Compound	Symmetry	Case	Functional	Remark	Surface energy [J/m^2]
Ti2PdZn	I4/mmm	(100) surface, 5.8 Å film	mBEEF	doubtful: it includes the strain energy of another functional's geometry	1.66
cubic PdCuAl$_2$	Fm-3m	(110) facet, d$_{slab}$ = 12.7 Å	r²SCAN	-	1.23
orthorhombic Ag$_3$Sn	-	(100) facet, d$_{slab}$ = 7.2 Å	LDA	doubtful: it includes the strain energy of another functional's geometry	0.96
monoclinic LiPoO$_2$Br	P2$_1$/m	(010) facet, d$_{slab}$ = 6.1 Å	PBEsol	-	0.46
Zr2Ti2BiSb	I4mm	(100) surface, 4.0 Å film	PBEsol	-	1.67
triclinic VO$_2$	P-1	(100) facet, d$_{slab}$ = 9.2 Å	r²SCAN	-	0.68
Y2Al	Pnma	(010) surface, 5.1 Å film	PBEsol	-	1.13
tetragonal SrInN	P4/nmm	(100) facet, d$_{slab}$ = 7.7 Å	PET-MAD-S 1.6 (machine-learned potential)	-	0.85
trigonal Zn$_2$InSb$_2$	P-3m1	(11-20) facet, d$_{slab}$ = 6.5 Å	HSEsol+SOC	doubtful: it includes the strain energy of another functional's geometry	0.53
orthorhombic Ti$_5$VIr$_6$	Immm	(001) facet, d$_{slab}$ = 12.1 Å	PET-OMat-S (machine-learned potential)	-	2.40
orthorhombic Pt$_4$Pd$_3$	Immm	(100) facet, d$_{slab}$ = 5.5 Å	LDA	doubtful: it includes the strain energy of another functional's geometry	2.66
monoclinic ordered In$_{0.6}$Ga$_{0.4}$Te	C2/m	(010) facet, d$_{slab}$ = 8.5 Å	MACE-MPA-0 (machine-learned potential)	-	0.14
Sc4ZrNi5	P4/mmm	(101) surface, 9.2 Å film	r²SCAN	-	1.94
tetragonal MgHfNi$_2$Bi$_2$	I-42d	(110) facet, d$_{slab}$ = 4.4 Å	MS1	doubtful: it includes the strain energy of another functional's geometry	1.17
tetragonal ThZn$_4$	I4/mmm	(100) facet, d$_{slab}$ = 6.3 Å	r2SCAN+SOC	-	1.48
tetragonal CaMgYZn	P4mm	(110) facet, d$_{slab}$ = 5.0 Å	PBEsol	-	0.84
TiPdAu2	Pmmn	(100) surface, 7.0 Å film	PBEsol	-	1.52
monoclinic NiAuSn$_4$	P2$_1$/c	(001) facet, d$_{slab}$ = 13.2 Å	SevenNet-l3i5 (machine-learned potential)	-	0.22
MoPd2	R-3m	(0001) surface, 6.7 Å film	PBEsol	-	1.37
Ti4CrGa3	I4/mmm	(100) surface, 6.4 Å film	HSE06	doubtful: it includes the strain energy of another functional's geometry	2.02
orthorhombic Sn$_2$Si$_3$C$_4$Ge	Imm2	(010) facet, d$_{slab}$ = 3.4 Å	r²SCAN	-	0.78
monoclinic ScBiSe$_3$	P2$_1$/m	(010) facet, d$_{slab}$ = 5.9 Å	WC	doubtful: it includes the strain energy of another functional's geometry	0.67
orthorhombic BaSr$_2$Zn$_4$	Immm	(100) facet, d$_{slab}$ = 8.8 Å	r²SCAN	-	0.58
monoclinic PdGa$_3$Sn	P2$_1$/m	(010) facet, d$_{slab}$ = 3.9 Å	HSE06	doubtful: it includes the strain energy of another functional's geometry	0.64
La2RhPtP2	P-6m2	(11-20) surface, 4.1 Å film	GAM	doubtful: it includes the strain energy of another functional's geometry	0.96
orthorhombic CuBiO$_3$	Pnma	(100) facet, d$_{slab}$ = 13.2 Å	MACE-MPA-0 (machine-learned potential)	-	0.28
CrB-type LaGa	-	(100) facet, d$_{slab}$ = 4.5 Å	MS-PBEl	doubtful: it includes the strain energy of another functional's geometry	0.95
CuSbS2	C2/c	(001) surface, 8.0 Å film	PBEsol	-	0.09
rhombohedral Y$_2$PTe	R-3m	(11-20) facet, d$_{slab}$ = 6.1 Å	PBEsol	-	1.25
tetragonal Cr$_3$B$_2$	P4/mbm	(101) facet, d$_{slab}$ = 7.6 Å	HISS	doubtful: it includes the strain energy of another functional's geometry	4.14
tetragonal NbAu$_4$	I4/mmm	(101) facet, d$_{slab}$ = 8.6 Å	HSE06	doubtful: it includes the strain energy of another functional's geometry	1.42
tetragonal CaCo$_2$Sn$_2$	I4/mmm	(100) facet, d$_{slab}$ = 4.2 Å	MS1	doubtful: it includes the strain energy of another functional's geometry	0.74